Calculated properties

- tetragonal Ta4N5 (tantalum nitride) (I4/m, no. 87), point defect B(i), most stable site, B next to 3 N: r2SCAN energy quantum of the softest of the three localised boron vibrations with the host held fixed 74 meV, B vibrational energy ħω (middle of three modes, frozen host lattice) 109 meV, vibrational quantum hν of B in a rigid host (stiffest of three modes) 113 meV
- trigonal Ni2Al3 intermetallic (P-3m1, no. 164), point defect B(i), most stable site, B takes a site of Ni and pushes that atom out, B next to 8 Al and 3 Ni, host Ni displaced off the lattice sites: r2SCAN energy quantum of the softest of the three localised boron vibrations with the host held fixed 34 meV, B vibrational energy ħω (middle of three modes, frozen host lattice) 35 meV, vibrational quantum hν of B in a rigid host (stiffest of three modes) 39 meV
- hexagonal V2AlC (vanadium aluminium carbide) (P6_3/mmc, no. 194), boron interstitial migration, at the highest saddle for diffusion within the (001) plane, B next to 4 Al and 2 V: r2SCAN lower local-mode energy ħω_⊥ of boron transverse to the path (frozen host) 42 meV, upper local-mode energy ħω_⊥ of boron transverse to the path (frozen host) 104 meV